Simulation summary

* amorphous In-Ga-Zn oxide (In:Ga:Zn = 1:1:2), O atom (bonded to 2 In and 2 Zn at 2.05 to 2.35 Å), defect-free, quenched sample 6: HSE06 on r2SCAN geometries (remark: such values missed their lab check; a learned potential made the glass) ¹⁷O NMR quadrupolar coupling parameter C_Q -4.19 MHz
* SrRuO₃/t-KNbO₃ (P4mm)/SrRuO₃ (001) junction with RuO₂-terminated electrodes at zero bias (short circuit), tFE = 17 cation layers, KO-terminated, cubic perovskite SrRuO₃ strained to the FE lattice, sharp interfaces, single domain: r2SCAN+rVV10 (remark: this method missed its lab check; sensitive to spin; includes any change in the interface's bonding) switching-induced shift of the electron injection barrier (P away from minus toward the electrode) 0.86 eV, Φn(P away from electrode) − Φn(P toward electrode), scaled to a thick film 1.29 eV, effective screening length 0.151 angstrom